Crystal	Space group	System	Theory	Remark	Result
cubic MgMnRhPt(110) surface	F-43m	slab thickness = 6.5 Å	TASK	-	electronic DOS in a window of about ±0.2 eV centered on the Fermi energy 0.554 states/eV per atom; electron spin polarization in an energy window around E<sub>F</sub> 26.42 %; maximum atom-resolved spin moment 4.295 μB
hexagonal TiCu<sub>3</sub>Al<sub>2</sub>(10-10) surface	P6<sub>3</sub>/mmc	slab thickness = 10.6 Å	DFT-LDA	-	electronic DOS in a window of about ±0.2 eV centered on the Fermi energy 0.614 states/eV per atom
monoclinic AgBrCl	P2<sub>1</sub>/m	-	r2SCAN+D4	-	electronic DOS in a window of about ±0.2 eV centered on the Fermi energy 0.738 states/eV per atom
tetragonal Ta<sub>5</sub>RhPt<sub>4</sub>(101) surface	P4/mmm	slab thickness = 11.1 Å	DFT (PBEsol)	-	electronic DOS in a window of about ±0.2 eV centered on the Fermi energy 0.845 states/eV per atom
hexagonal Ti<sub>4</sub>InGeN<sub>2</sub>	P-6m2	-	DFT (r2SCAN)	-	electronic DOS in a window of about ±0.2 eV centered on the Fermi energy 0.522 states/eV per atom
orthorhombic KScRu<sub>2</sub>O<sub>6</sub>(100) surface	Imm2	slab thickness = 5.6 Å	BEEF-vdW	-	electronic DOS in a window of about ±0.2 eV centered on the Fermi energy 0.567 states/eV per atom; electron spin polarization in an energy window around E<sub>F</sub> -23.16 %; maximum atom-resolved spin moment 1.318 μB
tetragonal MgIr<sub>4</sub>(110) surface	I4/m	slab thickness = 17.2 Å	DFT (PBEsol)	-	electronic DOS in a window of about ±0.2 eV centered on the Fermi energy 0.788 states/eV per atom
Mn6Co5Ni	Immm	(001) surface, 18.0 Å film	hybrid DFT (HSE06)	-	electronic DOS in a window of about ±0.2 eV centered on the Fermi energy 0.415 states/eV per atom; electron spin polarization in an energy window around E<sub>F</sub> -52.44 %; maximum atom-resolved spin moment 3.922 μB
orthorhombic AuAl(010) surface	Pnma	slab thickness = 3.5 Å	hybrid DFT (HSE06)	doubtful	electronic DOS in a window of about ±0.2 eV centered on the Fermi energy 0.357 states/eV per atom
Ni2HfGe2	I4/mmm	(100) surface, 7.6 Å film	DFT (r2SCAN)	-	electronic DOS in a window of about ±0.2 eV centered on the Fermi energy 0.847 states/eV per atom
hexagonal CaAuAs(11-20) surface	P-6m2	slab thickness = 10.8 Å	hybrid DFT (HSE06)	-	electronic DOS in a window of about ±0.2 eV centered on the Fermi energy 0.163 states/eV per atom
trigonal HfZrC(11-20) surface	P3m1	slab thickness = 6.5 Å	v2-sregTM	-	electronic DOS in a window of about ±0.2 eV centered on the Fermi energy 1.021 states/eV per atom
rhombohedral Y<sub>2</sub>BiTe	R-3m	-	hybrid DFT (HSE06)	-	electronic DOS in a window of about ±0.2 eV centered on the Fermi energy 0.363 states/eV per atom; mean magnitude of the group velocity on the Fermi surface 7.342 10⁵ m/s
tetragonal MoRh<sub>2</sub>Co(100) surface	I4/mmm	slab thickness = 5.6 Å	DFT (r2SCAN)	-	electronic DOS in a window of about ±0.2 eV centered on the Fermi energy 1.101 states/eV per atom; electron spin polarization in an energy window around E<sub>F</sub> -2.92 %; maximum atom-resolved spin moment 2.124 μB
rhombohedral BaIrNiCu	R3m	-	HISS	-	electronic DOS in a window of about ±0.2 eV centered on the Fermi energy 0.248 states/eV per atom; mean magnitude of the group velocity on the Fermi surface 6.371 10⁵ m/s
tetragonal Hf<sub>3</sub>RuPd<sub>2</sub>	P4/mmm	-	r2SCAN-L	-	electronic DOS in a window of about ±0.2 eV centered on the Fermi energy 0.676 states/eV per atom
NbSeTe	R3m	-	r2SCAN+SOC	-	electronic DOS in a window of about ±0.2 eV centered on the Fermi energy 0.946 states/eV per atom; mean magnitude of the group velocity on the Fermi surface 2.183 10⁵ m/s
orthorhombic ZrPd<sub>2</sub>Cu(100) surface	Pmmn	slab thickness = 6.8 Å	DFT (PBEsol)	-	electronic DOS in a window of about ±0.2 eV centered on the Fermi energy 0.348 states/eV per atom
Sr4IrPd	C2/c	(001) surface, 12.8 Å film	MS-B86bl	-	electronic DOS in a window of about ±0.2 eV centered on the Fermi energy 0.575 states/eV per atom
tetragonal MgNi<sub>2</sub>Si<sub>2</sub>	I4/mmm	-	vdW-DF3-opt2	-	electronic DOS in a window of about ±0.2 eV centered on the Fermi energy 0.501 states/eV per atom
tetragonal Sc<sub>2</sub>Cu<sub>2</sub>In(100) surface	P4/mbm	slab thickness = 14.3 Å	r2SCAN+D3(BJ)+SOC	-	electronic DOS in a window of about ±0.2 eV centered on the Fermi energy 0.807 states/eV per atom
Fe2CeP2	#139	-	DFT (PBEsol)	-	electronic DOS in a window of about ±0.2 eV centered on the Fermi energy 0.904 states/eV per atom
tetragonal CeTeCl	P4/nmm	-	TM	-	electronic DOS in a window of about ±0.2 eV centered on the Fermi energy 1.778 states/eV per atom; electron spin polarization in an energy window around E<sub>F</sub> 99.27 %; maximum atom-resolved spin moment 0.973 μB
RhPt2Bi4	-	(001) film, about 12 Å thick (on the ordered crystal's own axes), with Sb for the outermost Bi	MGGAC	-	electronic DOS in a window of about ±0.2 eV centered on the Fermi energy 0.531 states/eV per atom
Pt4In	Imma	(001) surface, 6.9 Å film	hybrid DFT (HSE06)	-	electronic DOS in a window of about ±0.2 eV centered on the Fermi energy 0.632 states/eV per atom
monoclinic V<sub>3</sub>WCr(001) surface	C2/m	slab thickness = 17.5 Å	hybrid DFT (HSE06)	-	electronic DOS in a window of about ±0.2 eV centered on the Fermi energy 0.690 states/eV per atom
orthorhombic Zr<sub>5</sub>FePt<sub>2</sub>(100) surface	Pbam	slab thickness = 10.7 Å	DFT (PBEsol)	-	electronic DOS in a window of about ±0.2 eV centered on the Fermi energy 0.880 states/eV per atom
rhombohedral Ti<sub>2</sub>Ir<sub>3</sub>Sn<sub>2</sub>	R3m	-	DFT (r2SCAN)	-	electronic DOS in a window of about ±0.2 eV centered on the Fermi energy 1.040 states/eV per atom
tetragonal Ag<sub>4</sub>Sn(110) surface	I4/m	slab thickness = 9.2 Å	hybrid DFT (HSE06)	-	electronic DOS in a window of about ±0.2 eV centered on the Fermi energy 0.257 states/eV per atom
tetragonal Mg<sub>2</sub>La<sub>3</sub>In	P4/mmm	-	DFT (r2SCAN)	-	electronic DOS in a window of about ±0.2 eV centered on the Fermi energy 1.134 states/eV per atom
hexagonal YPd<sub>2</sub>Si(11-20) surface	P6<sub>3</sub>/mmc	slab thickness = 10.6 Å	BLYP	-	electronic DOS in a window of about ±0.2 eV centered on the Fermi energy 0.601 states/eV per atom
trigonal YScSe<sub>2</sub>(10-10) surface	P-3m1	slab thickness = 9.9 Å	MS-PBEl	doubtful	electronic DOS in a window of about ±0.2 eV centered on the Fermi energy 0.655 states/eV per atom